First-principles data

Compound & Space group & System & Functional & Remark & Result \\
\hline
bare Si$_{0.25}$Ge$_{0.75}$(001)-2×1 & - & band of the bend of SiH bonded to two Ge and Si (2 modes per cell) at the reacting site after the step SiH2Cl2(g) → SiHCl2* + H* (at the two atoms of one dimer (bare Si and bare Si)), computational cell 2.5 nm² in area & r2SCAN+rVV10 & not checked against measurements; the product may have lower forms & infrared intensity (per cell, field normal to the surface) 0.7 km/mol \\
zinc-blende GeSi & F-43m & S on Ge's site, ordered model, neutral, 1e20 defects/cm³ & HSE06 (partly with r2SCAN force constants) + T-matrix and Boltzmann transport & the same calculation in r2SCAN missed its lab check; rough, as its electronic state depends on the k-points; the real, disordered material conducts heat much less well; rough, as a distortion around the defect is nearly unstable; the force constants are rough & lattice thermal conductivity at 300 K (with only the defect's mass change) 99.6 W/(m K); lattice thermal conductivity at 300 K (with only the defect's force-constant change) 23.2 W/(m K) \\
AlMo$_3$ & Pm-3n, #223 & germanium substituting for molybdenum (GeMo), chemical-potential range limited by precipitation of the pure elements or by vacancies forming spontaneously, without other compounds as competing phases & r²SCAN & not checked against measurements & solution energy (Mo-rich, Ge from bulk Ge) 1.68 eV; solution energy (Al-rich, Ge from bulk Ge) 1.34 eV \\
a-In–Ga–Zn–O with cation ratio In:Ga:Zn = 4:2:3 & - & Ga atom (neighbours O at 1.91, 1.93, 1.98, 2.00 and 2.13 Å; H at 1.73 Å; nearest metal Ga at 2.72 Å; 1.73 Å from the defect) at an O vacancy with one H 2.8 Å away (charge -1; as H on metal; the missing O was bonded to 3 In; the metals nearest to the vacant site are In at 1.9 Å, In at 2.0 Å, In at 2.5 Å, In at 3.1 Å and In at 3.2 Å) & r2SCAN ΔSCF & not checked against measurements; a learned potential made the glass; metals trap two of the electrons, and in HSE06 such forms are almost never as stable as charge +1; without the cell's charged background, about 0.2 eV higher per unit of positive charge & core-level Ga 2p binding-energy shift (relative to its element's mean in the defect-free film) -0.55 eV \\
baddeleyite (ZrO$_2$) & - & chlorine–gallium defect pair (ClO–GaZr), charge +1, spin 1/2, on the O site with 3 Zr at a mean 2.09 Å, about C1 symmetry, nucleus: Cl with 1 Ga at 2.34 Å and 2 Zr at 2.50 to 2.62 Å, part of the defect, 2.87 Å from the atom with the most spin & HSE06 & this charge is never the stable one; the isotropic part lacks core polarization; in a test radical the isotropic part was over 25% off the all-electron value & isotropic ³⁵Cl hyperfine coupling a 3.17 MHz; axial ³⁵Cl hyperfine coupling b (A∥ = a + 2b) 3.62 MHz \\
the reaction MoF5(g) + H2(g) + NH3(g) → MoN(s) + 5 HF(g) & - & - & RPBE//rev-vdW-DF2 & this method missed its lab check, putting depositions too far uphill & electronic reaction energy 1.03 eV; reaction free energy with each gas at 1 bar (200 °C) -0.02 eV; reaction free energy with each gas at 1 bar (300 °C) -0.25 eV; reaction free energy with each gas at 1 bar (400 °C) -0.47 eV \\
glassy Si$_2$N$_2$O & - & reaction Si-O + H2S → Si-SH + H-O of one molecule with one Si-O bond, arithmetic mean across 3 typical bonds & r2SCAN+rVV10 & this method missed its lab check on reaction energies; a learned potential made the glass; at some sites the attacked bond doesn't fully break & reaction energy (from the free gas and the empty glass, negative if favourable) 2.63 eV \\
gaseous HNsBu2 & - & name: di-sec-butylamine & CCSD(T)//ωB97X-D3(BJ) & - & vertical ionization energy 8.36 eV; adiabatic ionization energy 7.69 eV \\